Relaxed structures from a DFT study of these cases:
- an O vacancy with added S near the interface of amorphous HfO2 on amorphous In2O3
- an O vacancy near the interface of amorphous HfO2 on amorphous In2O3

They can include metastable forms and reference structures, such as a clean host or a free molecule. Learned potentials proposed many of the starting structures, and made any amorphous part.

A periodic cell (Hf40In52O157S), relaxed in HSE06:
250
Lattice="11 0 0 0 11 0 0 0 26.2338" pbc="T T T"
O 10.877 9.502 0.033
Hf 7.722 8.126 0.245
Hf 5.555 5.528 0.35
O 9.522 7.168 0.299
O 5.795 9.468 0.288
O 10.995 4.553 0.414
O 3.858 6.472 0.542
In 9.832 0.236 0.633
O 1.058 0.858 0.57
In 1.786 5.692 0.612
O 7.741 0.851 0.74
O 2.722 3.678 0.996
O 2.749 9.716 1.105
In 5.738 0.358 1.396
In 0.771 2.904 1.416
In 4.242 8.324 1.385
O 3.796 1.292 1.605
O 6.503 7.149 1.627
O 8.656 9.338 1.693
O 9.915 1.965 1.9
In 10.734 8.342 1.916
In 7.959 2.866 2.033
O 5.585 4.631 2.117
O 1.507 7.251 2.087
In 2.121 0.174 2.45
O 6.129 2.042 2.616
In 4.212 3.094 2.688
O 8.318 4.739 2.948
O 1.033 4.763 2.883
O 0.228 10.178 3.083
O 5.662 10.23 3.242
O 1.373 1.967 3.291
In 6.609 5.921 3.421
O 4.207 7.608 3.361
In 7.49 9.23 3.359
In 10.184 5.332 3.599
O 10.068 7.434 3.733
In 2.374 6.477 3.792
In 10.3 1.454 3.926
O 8.272 2.046 4.089
O 3.505 4.539 4.157
In 6.365 0.991 4.548
O 7.217 7.579 4.453
O 2.695 10.591 4.496
O 4.376 2.048 4.627
In 1.597 3.631 4.648
O 10.462 3.434 4.754
In 4.236 9.087 4.845
O 7.928 10.483 4.932
In 0.825 9.618 5.047
O 2.256 8.068 5.293
O 6.453 5.029 5.386
In 8.343 3.582 5.542
O 1.296 5.603 5.557
In 9 7.515 5.615
O 10.726 0.485 5.687
O 9.261 5.488 5.654
In 4.828 3.762 5.78
In 3.239 0.907 6.102
O 5.125 10.727 6.126
O 6.715 2.414 6.195
O 1.851 2.581 6.433
O 10.386 8.902 6.441
O 4.667 7.958 6.611
In 9.02 10.541 6.655
In 10.784 4.959 7.007
In 2.636 6.746 6.982
In 6.053 6.369 7.109
O 7.637 7.884 7.14
O 4.201 5.248 7.178
O 4.251 2.369 7.411
O 9.672 3.115 7.407
In 0.357 1.58 7.517
O 1.925 10.919 7.556
In 6.032 1.372 7.821
In 5.771 9.355 7.835
O 7.443 10.778 8.048
O 1.581 5.039 8.131
O 10.075 6.437 8.315
O 10.16 0.096 8.377
In 2.938 3.581 8.446
O 7.318 5.146 8.548
O 1.662 7.681 8.531
In 0.399 9.281 8.573
O 4.751 10.963 8.937
In 8.278 7.186 9.065
O 6.021 7.68 9.058
O 1.538 2.146 9.339
In 8.743 3.48 9.325
In 2.709 0.331 9.543
O 6.67 2.378 9.543
In 0.674 6.064 9.71
O 9.603 8.859 9.684
O 4.092 4.136 10.046
O 10.483 4.322 9.956
In 8.686 10.804 9.995
In 6.092 4.449 10.102
O 1.405 9.983 10.376
O 9.346 1.807 10.612
In 5.654 0.812 10.779
O 6.721 10.012 10.784
O 3.599 7.565 11.037
In 0.407 2.882 11.099
In 5.699 8.041 11.11
O 7.959 7.333 11.17
O 3.691 1.061 11.258
O 7.844 4.256 11.295
O 1.655 4.756 11.453
O 5.753 5.921 11.547
O 0.53 7.173 11.457
In 3.625 5.479 11.581
In 9.741 8.272 11.801
In 2.047 8.658 11.835
O 9.05 10.279 12.056
O 6.767 1.209 12.435
In 8.324 2.597 12.421
In 7.668 5.887 12.684
O 1.135 1.747 12.78
In 3.195 2.143 12.95
O 10.259 3.703 12.857
In 0.296 5.531 12.988
O 4.551 3.601 13.11
O 5.802 8.772 13.143
In 7.173 10.302 13.157
O 0.217 9.033 13.314
O 9.53 6.792 13.379
O 3.141 9.295 13.484
In 10.23 10.81 13.666
S 3.932 6.209 13.864
O 9.294 1.605 14.02
O 7.228 3.392 14.187
O 1.5 4.123 14.314
O 3.68 1.046 14.646
Hf 0.173 2.687 14.553
O 6.815 5.916 14.562
O 8.785 9.412 14.622
Hf 5.439 4.223 14.794
Hf 4.543 8.421 14.761
In 2.213 10.521 14.822
O 0.72 6.468 14.866
Hf 10.455 8.007 15.142
O 6.89 0.365 15.15
O 0.492 0.592 15.158
Hf 7.98 2.198 15.643
Hf 2.351 5.518 15.647
O 9.704 3.6 15.692
O 1.197 8.911 15.725
O 6.305 8.486 15.756
O 3.563 3.877 15.975
O 3.852 9.854 16.116
Hf 4.941 0.71 16.239
O 5.912 2.615 16.296
O 9.188 6.512 16.272
O 3.355 7.271 16.321
Hf 7.139 6.809 16.419
Hf 8.038 10.037 16.489
O 9.158 0.775 16.589
O 0.944 2.479 16.599
O 5.709 5.346 16.686
O 9.969 9.235 16.87
Hf 9.393 4.732 17.3
Hf 0.107 0.843 17.418
Hf 2.237 8.557 17.397
O 8.036 3.236 17.497
O 1.732 5.079 17.478
O 6.24 10.724 17.49
O 3.66 1.201 17.679
Hf 2.587 3.135 17.693
O 7.763 8.355 17.788
O 1.482 10.449 17.901
Hf 6.245 4.012 18.02
O 0.66 7.503 18.16
O 7.634 5.624 18.254
O 4.411 3.47 18.593
O 10.599 4.464 18.815
Hf 9.888 8.613 18.822
O 8.485 10.361 18.813
O 10.073 1.574 19.049
O 1.488 1.698 18.974
Hf 6.564 9.674 19.137
O 3.155 9.066 19.204
Hf 2.913 0.164 19.404
Hf 1.203 5.838 19.423
O 5.817 7.853 19.417
O 3.133 6.299 19.616
O 2.135 3.899 19.688
O 9.044 7.192 19.923
O 4.96 10.715 19.939
O 6.142 4.473 20.108
Hf 0.233 2.942 20.157
Hf 7.136 6.405 20.236
O 10.489 9.89 20.258
Hf 8.951 0.58 20.436
Hf 4.014 7.7 20.538
O 7.213 1.788 20.619
Hf 4.097 3.667 20.56
O 0.487 7.418 20.682
O 3.665 1.698 20.811
O 7.202 10.232 21.062
O 0.277 4.902 21.212
O 1.92 10.75 21.231
O 8.424 5.131 21.309
O 9.596 2.456 21.357
O 5.466 6.662 21.528
Hf 5.639 0.764 21.556
Hf 7.439 3.488 21.849
Hf 0.832 9.096 21.755
Hf 9.895 6.523 21.868
O 1.094 2.463 22.016
O 3.202 4.716 22.009
O 7.799 7.575 22.026
O 2.767 8.078 22.071
O 5.378 2.841 22.163
O 9.336 0.099 22.382
O 10.006 8.506 22.665
O 4.262 10.926 22.747
Hf 2.491 1.07 22.828
Hf 8.047 9.545 22.903
Hf 1.326 4.437 23.039
O 6.448 4.785 23.205
O 0.666 6.449 23.213
Hf 10.242 1.765 23.29
Hf 6.459 6.807 23.395
O 6.787 0.307 23.52
O 8.218 2.754 23.515
Hf 4.433 4.402 23.65
O 6.151 8.837 23.643
O 0.836 0.579 23.834
O 3.005 2.821 23.835
O 9.25 6.25 23.933
O 1.134 9.02 23.85
O 10.766 3.626 24.017
O 4.549 6.439 24
Hf 2.601 7.305 24.034
O 2.504 5.219 24.517
Hf 5.023 10.299 24.554
Hf 10.467 7.855 24.715
O 8.571 8.99 24.814
O 3.157 0.45 24.878
O 3.498 8.929 24.928
O 9.373 1.09 25.018
Hf 7.454 1.748 25.108
In 9.427 4.702 25.326
O 6.885 6.56 25.42
O 4.994 3.897 25.537
Hf 1.763 10.136 25.544
O 5.503 1.123 25.591
O 1.256 7.327 25.623
In 3.571 2.251 25.891
O 7.891 3.552 26.181

A periodic cell (Hf40In52O157S, charge +3, net moment 1 μB), relaxed in HSE06:
250
Lattice="11 0 0 0 11 0 0 0 26.2338" pbc="T T T"
O 10.862 9.474 0.014
O 10.97 4.479 0.348
O 9.53 7.169 0.331
Hf 7.728 8.098 0.262
O 5.77 9.441 0.322
Hf 5.631 5.441 0.377
In 1.793 5.584 0.477
O 3.906 6.37 0.494
O 0.986 0.824 0.61
In 9.785 0.2 0.688
O 7.68 0.864 0.765
O 2.651 3.612 1.024
O 2.687 9.654 1.136
In 4.182 8.252 1.266
In 5.675 0.321 1.427
In 0.658 2.862 1.467
O 3.722 1.236 1.615
O 6.543 7.077 1.602
O 8.638 9.377 1.678
In 10.759 8.271 1.877
O 9.82 1.918 2.01
In 7.863 2.847 2.05
O 1.502 7.088 2.02
O 5.517 4.621 2.184
In 2.049 0.141 2.471
O 6.03 2.01 2.644
In 4.138 3.066 2.671
O 0.801 4.602 2.893
O 0.246 10.046 3.07
O 8.117 4.702 3.179
O 4.295 7.494 3.306
O 5.629 10.221 3.333
O 1.216 1.865 3.387
In 7.541 9.327 3.386
In 6.257 6.133 3.481
In 10.061 5.368 3.624
In 2.365 6.4 3.717
O 10.029 7.451 3.727
In 10.128 1.462 4.088
O 8.123 2.061 4.115
O 3.35 4.531 4.12
O 7.186 7.681 4.482
In 6.274 1.01 4.619
O 4.214 2.077 4.635
In 1.474 3.561 4.624
O 2.675 10.535 4.567
In 4.259 9.058 4.769
O 10.3 3.425 4.987
In 0.794 9.544 5.018
O 7.957 10.555 4.971
In 7.953 3.829 5.231
O 2.286 7.97 5.199
O 6.163 5.229 5.449
O 1.064 5.566 5.471
In 8.946 7.572 5.616
O 9.081 5.548 5.675
O 10.631 0.415 5.797
In 4.647 3.795 5.767
In 3.149 0.924 6.135
O 6.531 2.611 6.186
O 5.113 10.919 6.211
O 1.714 2.608 6.484
O 10.515 8.797 6.486
O 4.806 8.119 6.56
In 10.599 4.67 6.828
In 8.937 10.368 6.779
In 2.248 6.665 6.863
O 3.844 5.301 7.086
In 5.664 6.366 7.298
O 7.903 8.435 7.255
O 4.106 2.453 7.465
In 0.218 1.529 7.593
O 1.855 10.977 7.663
O 9.727 3.033 7.822
In 5.786 9.549 7.787
In 5.935 1.576 7.89
O 7.391 0.069 8.118
O 1.229 5.058 8.17
In 2.708 3.666 8.363
O 9.518 5.838 8.381
O 1.584 7.673 8.5
In 0.518 9.408 8.582
O 10.056 10.945 8.561
O 6.917 5.285 8.707
In 8.11 7.269 9.027
O 5.996 7.838 9.009
O 4.688 0.058 9.05
O 1.419 2.208 9.372
In 8.874 4.028 9.477
In 0.222 6.369 9.512
In 2.699 0.493 9.634
O 6.423 2.428 9.735
O 10.028 8.197 9.737
O 3.95 4.588 9.815
In 8.504 0.253 10.008
In 5.891 4.375 10.306
O 1.43 10.07 10.418
O 9.308 2.124 10.647
O 10.498 4.747 10.653
O 6.733 10.184 10.79
In 5.514 0.898 10.944
O 3.72 7.802 10.939
In 0.354 2.824 11.138
In 2.951 5.832 11.052
In 5.74 8.31 11.071
O 7.78 7.439 11.182
O 3.583 1.354 11.376
O 7.688 4.421 11.397
O 1.132 6.858 11.454
O 1.928 4.128 11.809
In 9.677 8.343 11.766
In 2.089 8.761 11.848
O 9.139 10.373 11.872
O 5.563 6.036 12.055
O 6.852 1.272 12.453
In 8.337 2.72 12.531
O 0.924 1.523 12.803
In 0.26 5.402 12.818
In 7.708 6.033 12.79
In 2.993 2.568 13.018
O 10.242 3.638 13.049
S 4.37 6.01 13.138
O 5.94 8.836 13.131
O 0.26 8.991 13.123
O 4.725 3.786 13.183
O 9.602 6.819 13.224
In 7.337 10.395 13.203
In 10.495 10.924 13.379
O 3.243 9.25 13.481
O 9.287 1.496 14.054
O 7.342 3.409 14.317
O 1.666 3.849 14.359
O 8.923 9.399 14.532
O 3.728 1.177 14.607
Hf 0.168 2.562 14.648
O 6.75 5.969 14.605
O 0.787 6.356 14.666
Hf 4.686 8.361 14.705
In 2.35 10.586 14.772
Hf 5.604 4.18 14.988
Hf 10.545 8.003 15.065
O 6.96 0.324 15.157
O 0.536 0.482 15.184
Hf 2.349 5.397 15.605
O 1.302 8.852 15.589
Hf 8.07 2.108 15.727
O 6.406 8.466 15.747
O 9.761 3.499 15.772
O 3.709 3.928 15.946
O 3.443 7.126 15.912
O 3.973 9.791 16.018
Hf 5.015 0.676 16.202
O 9.226 6.438 16.198
O 6.004 2.558 16.354
Hf 7.228 6.798 16.516
Hf 8.139 9.962 16.46
O 9.236 0.701 16.635
O 1.015 2.39 16.631
O 5.833 5.29 16.779
O 10.047 9.116 16.831
Hf 9.443 4.691 17.331
Hf 2.327 8.505 17.279
Hf 0.181 0.757 17.448
O 1.754 5.012 17.378
O 6.322 10.695 17.475
O 3.714 1.138 17.634
O 8.118 3.167 17.577
Hf 2.665 3.042 17.713
O 7.845 8.318 17.775
O 1.558 10.33 17.84
Hf 6.359 3.949 18.138
O 0.794 7.444 18.062
O 7.741 5.584 18.308
O 4.489 3.405 18.589
O 10.678 4.44 18.799
O 8.578 10.294 18.815
Hf 10.004 8.57 18.852
O 1.571 1.613 18.972
O 10.144 1.533 19.059
O 3.269 8.999 19.059
Hf 6.638 9.637 19.124
Hf 2.992 0.082 19.4
Hf 1.265 5.808 19.396
O 5.886 7.806 19.361
O 3.192 6.265 19.548
O 2.192 3.855 19.622
O 9.059 7.225 19.947
O 5.007 10.624 19.957
Hf 0.285 2.895 20.158
O 6.181 4.446 20.155
O 10.579 9.889 20.249
Hf 7.177 6.398 20.291
Hf 8.992 0.552 20.444
Hf 4.061 7.679 20.483
O 7.247 1.769 20.62
Hf 4.152 3.606 20.567
O 0.492 7.413 20.572
O 3.739 1.638 20.775
O 7.255 10.206 21.052
O 0.342 4.872 21.172
O 1.998 10.684 21.205
O 8.485 5.091 21.304
O 9.638 2.42 21.371
O 5.485 6.673 21.501
Hf 5.682 0.722 21.569
Hf 0.877 9.054 21.743
Hf 7.479 3.464 21.873
Hf 9.939 6.488 21.865
O 1.16 2.424 21.975
O 3.239 4.663 21.986
O 2.793 8.052 22.008
O 7.817 7.522 22.058
O 5.411 2.801 22.178
O 9.354 0.065 22.389
O 10.033 8.471 22.645
Hf 2.507 1.03 22.828
O 4.284 10.912 22.76
Hf 8.069 9.513 22.908
Hf 1.361 4.392 23.005
O 0.74 6.439 23.123
O 6.457 4.783 23.185
Hf 10.245 1.718 23.322
Hf 6.423 6.81 23.408
O 6.807 0.303 23.527
O 8.242 2.781 23.573
O 6.152 8.839 23.632
Hf 4.454 4.361 23.652
O 0.841 0.55 23.822
O 3.016 2.783 23.826
O 1.163 8.999 23.834
O 9.337 6.209 23.939
O 4.52 6.412 23.934
O 10.798 3.589 23.966
Hf 2.603 7.28 23.995
O 2.502 5.181 24.511
Hf 5.013 10.277 24.566
Hf 10.469 7.839 24.714
O 8.572 8.945 24.806
O 3.135 0.41 24.888
O 3.503 8.882 24.963
O 9.354 1.079 25.059
Hf 7.421 1.722 25.128
In 9.405 4.608 25.265
O 6.886 6.543 25.402
O 4.983 3.846 25.543
O 5.473 1.086 25.603
O 1.256 7.287 25.591
Hf 1.742 10.1 25.555
In 3.53 2.217 25.897
O 7.815 3.582 26.225

A periodic cell (Hf40In52O158), relaxed in r2SCAN:
250
Lattice="11 0 0 0 11 0 0 0 26.2338" pbc="T T T"
Hf 7.687 8.263 0.141
O 5.882 9.567 0.121
O 9.489 7.211 0.243
Hf 5.539 5.585 0.284
In 1.823 5.744 0.418
O 3.869 6.59 0.519
In 9.817 0.348 0.56
O 1.07 0.846 0.594
O 10.783 4.712 0.63
O 7.7 0.999 0.655
O 2.593 3.759 0.96
O 2.727 9.609 1.183
In 5.722 0.407 1.327
O 3.721 1.312 1.549
In 4.45 8.425 1.46
O 8.637 9.515 1.533
In 0.747 2.934 1.551
O 6.491 7.293 1.607
O 9.912 2.011 1.892
In 7.903 2.873 1.922
In 10.677 8.549 1.853
O 5.484 4.668 2.043
O 1.079 6.978 2.09
In 2.133 0.143 2.519
In 10.097 5.643 2.533
O 6.055 2.057 2.584
In 4.16 3.069 2.7
O 5.556 9.973 2.948
O 8.226 4.742 2.963
O 0.205 10.173 3.138
O 0.82 4.644 3.172
In 7.536 9.123 3.248
O 4.208 7.33 3.328
O 1.301 1.889 3.382
In 6.195 6.073 3.43
O 9.572 7.52 3.424
In 2.29 6.28 3.703
O 8.214 1.951 3.887
In 10.209 1.312 3.995
O 3.369 4.42 4.18
In 6.348 0.914 4.516
O 6.904 7.676 4.54
O 2.696 10.387 4.507
O 4.321 1.887 4.571
In 1.452 3.476 4.834
In 4.276 8.869 4.805
O 7.96 10.452 4.781
In 8.149 3.731 5.01
In 0.83 9.469 5.115
O 10.321 3.157 5.161
O 2.173 7.778 5.195
O 6.248 5.013 5.265
In 8.827 7.394 5.48
O 10.713 0.299 5.767
In 4.756 3.606 5.768
O 8.943 5.427 5.844
O 5.139 10.511 5.985
In 3.27 0.715 6.128
O 6.736 2.424 6.064
O 1.367 5.206 6.153
O 10.302 8.662 6.392
O 1.901 2.36 6.553
O 4.595 7.763 6.629
In 8.987 10.342 6.61
In 10.524 4.604 6.843
In 2.748 6.591 7
In 6.023 6.192 7.155
O 7.623 7.755 7.22
O 4.197 5 7.283
O 4.315 2.193 7.352
In 0.37 1.351 7.618
O 1.866 10.65 7.598
In 6.168 1.396 7.796
In 5.772 9.273 7.767
O 7.411 10.7 7.895
O 10.017 2.902 7.963
O 1.493 7.465 8.345
O 10.067 10.81 8.53
In 3.068 3.376 8.614
O 9.832 5.649 8.553
In 0.402 9.163 8.592
O 7.106 5.059 8.707
O 4.744 10.87 8.865
In 8.216 6.975 9.115
O 5.896 7.635 9.096
O 1.597 1.924 9.417
O 7.139 2.034 9.541
O 2.558 5.184 9.492
In 2.757 0.104 9.579
In 9.114 3.826 9.577
In 0.613 6.143 9.694
O 10.062 7.968 9.863
In 8.524 0.243 9.956
O 4.503 2.724 10.082
In 6.102 3.956 10.151
O 1.502 9.656 10.387
O 6.803 10.143 10.625
In 5.525 0.839 10.745
O 9.566 1.951 10.779
O 10.765 4.581 10.772
In 5.847 8.29 11.044
In 0.546 2.664 11.187
O 7.847 4.281 11.316
O 7.714 7.189 11.256
O 3.628 0.404 11.514
In 3.242 5.447 11.528
O 1.36 6.614 11.741
O 4.056 7.393 11.796
In 9.54 8.293 11.841
O 2.287 3.634 11.869
In 2.122 8.565 12.004
O 9.067 10.344 11.952
O 5.198 4.579 12.138
O 6.769 1.285 12.379
In 8.368 2.603 12.495
In 3.204 2.031 12.739
O 0.967 1.401 12.917
In 7.75 5.716 12.877
O 4.916 3.39 12.979
In 0.182 5.4 13.018
O 5.955 8.892 13.036
O 10.182 3.605 13.073
O 0.167 8.941 13.199
O 9.523 6.759 13.299
In 7.246 10.462 13.264
In 10.446 10.912 13.447
O 3.165 9.106 13.676
O 9.222 1.524 14.112
O 3.863 5.801 14.065
O 7.342 3.783 14.24
Hf 4.642 7.795 14.222
O 1.41 4.115 14.349
O 6.391 6.28 14.331
O 3.757 1.134 14.55
O 8.801 9.473 14.638
Hf 0.15 2.634 14.654
Hf 5.314 4.407 14.788
In 2.312 10.586 14.82
O 0.671 6.503 14.868
O 6.908 0.484 15.168
Hf 10.458 8.086 15.165
O 0.483 0.542 15.286
Hf 2.374 5.575 15.511
O 5.88 8.469 15.618
Hf 7.965 2.341 15.665
O 1.168 8.998 15.696
O 9.714 3.654 15.755
O 3.582 3.888 15.892
O 9.039 6.604 16.1
O 3.344 7.332 16.062
Hf 4.93 0.753 16.238
O 5.923 2.74 16.245
Hf 7.013 7.035 16.357
O 3.652 10.123 16.422
Hf 8.136 10.213 16.508
O 0.963 2.54 16.622
O 5.714 5.458 16.602
O 9.162 0.945 16.679
O 9.937 9.208 16.936
Hf 2.409 8.669 17.242
Hf 9.353 4.9 17.255
O 1.865 5.18 17.42
Hf 0.121 0.908 17.459
O 8.039 3.371 17.531
O 6.323 10.958 17.505
O 7.475 8.552 17.581
O 3.684 1.375 17.701
Hf 2.603 3.216 17.664
Hf 6.251 4.151 17.989
O 0.786 7.546 18.067
O 1.28 10.385 18.1
O 7.596 5.803 18.206
O 4.408 3.679 18.543
O 10.622 4.625 18.732
O 8.577 10.374 18.823
Hf 10.26 8.78 18.93
O 10.054 1.72 19.046
O 1.483 1.769 18.971
Hf 6.596 9.79 19.085
O 3.19 9.1 19.16
Hf 2.915 0.233 19.349
Hf 1.273 5.951 19.312
O 5.834 7.979 19.424
O 2.122 3.986 19.651
O 3.222 6.302 19.655
O 9.085 7.421 19.806
O 4.951 10.812 19.885
Hf 0.219 3.085 20.104
O 6.177 4.598 20.075
Hf 7.171 6.552 20.172
Hf 8.946 0.698 20.412
O 10.545 10.133 20.397
Hf 4.088 3.842 20.507
Hf 4.043 7.793 20.512
O 7.207 1.924 20.568
O 0.51 7.661 20.564
O 3.696 1.847 20.726
O 7.194 10.372 21.019
O 0.288 5.087 21.151
O 8.464 5.285 21.236
O 2.009 10.862 21.204
O 9.573 2.644 21.331
Hf 5.603 0.916 21.466
O 5.501 6.734 21.502
Hf 7.472 3.627 21.775
Hf 9.913 6.7 21.783
Hf 0.898 9.265 21.791
O 1.08 2.632 21.974
O 3.184 4.839 22.011
O 7.832 7.713 21.951
O 5.375 2.994 22.123
O 2.809 8.19 22.059
O 9.264 0.29 22.382
O 10.03 8.665 22.638
O 4.267 0.087 22.706
Hf 2.466 1.196 22.799
Hf 8.039 9.685 22.843
Hf 1.307 4.585 22.985
O 6.49 4.886 23.191
O 0.668 6.614 23.159
Hf 10.228 1.931 23.251
Hf 6.5 6.909 23.336
O 6.791 0.425 23.503
O 8.217 2.924 23.484
O 6.145 8.941 23.55
Hf 4.471 4.478 23.59
O 0.779 0.694 23.701
O 3.004 2.921 23.811
O 9.231 6.384 23.84
O 1.185 9.144 23.847
O 4.572 6.512 23.965
Hf 2.655 7.423 23.999
O 10.791 3.787 24.066
O 2.459 5.337 24.521
Hf 5.026 10.409 24.484
Hf 10.476 7.975 24.653
O 8.577 9.095 24.748
O 3.092 0.496 24.844
O 3.552 9.003 24.914
O 9.359 1.263 24.983
Hf 7.408 1.865 25.022
In 9.335 4.845 25.275
O 6.886 6.649 25.38
O 5.446 1.237 25.536
O 4.919 3.982 25.501
O 1.28 7.475 25.598
Hf 1.816 10.133 25.623
In 3.498 2.315 25.86
O 7.778 3.714 26.126
O 10.854 9.582 26.177
